Simulation summary

Compound  Space group  Case  Theory  Remark  E$_{vac}$ − E$_F$ [eV]
Al$_3$Ag (111)  Pm$\bar{3}$m, No. 221  thickness t = 4.7 Å  PBE+D3  -  4.24
α-strontium disilicide (001)  -  thickness t = 4.9 Å  optB86b-vdW  -  3.46
vanadium aluminium carbide MAX phase (10$\bar{1}$0)  P6$_3$/mmc, No. 194  thickness t = 12.6 Å  DFT-LDA  -  4.02
3R-niobium(IV) sulfide  -  2D sheet, layer number N = 1  r²SCAN+rVV10  -  6.23
TaWSi4  -  (010) film, about 8 Å thick ({001} on the underlying tetragonal axes), with As for the outermost Si  DFT-LDA  -  4.94
HfTe2  P-3m1  sheet, 1 layer  r2SCAN meta-GGA  -  4.78
CdSn3O4  -  Al substituting for Sn (site 1 of 2) in a sheet, 8.33% Al  PBE+D3(BJ)  doubtful  3.48
hR3-calcium disilicide (11$\bar{2}$0)  -  thickness t = 7.6 Å  WC  -  3.54
NbMo$_2$CN$_2$ (11$\bar{2}$0)  P3m1, No. 156  thickness t = 7.3 Å  GGA-PBE  -  4.28
IrCuAl4  I422  (100) surface, 6.0 Å film  GGA-PBEsol  -  4.33
LaIn3  Pm-3m  (111) surface, 10.9 Å film  GGA-PBEsol  -  3.58
PtPdSi$_2$ (010)  Pmc2$_1$, No. 26  thickness t = 12.2 Å  DFT-LDA  -  4.90